Computed values

Ga on As's site near the interface of Al2O3 on In0.5Ga0.5As(110), 0.7 Å into the In0.5Ga0.5As from interface 1, the upper (110) face of In0.5Ga0.5As against Al2O3, at a site bonded to 1 Al + 2 Ga + 1 In
functional: HISS
remark: one site in one model; includes a wider rearrangement of the stack; the same calculation in HSE06 missed its lab check
effective correlation energy U (charge +1): 0.05 eV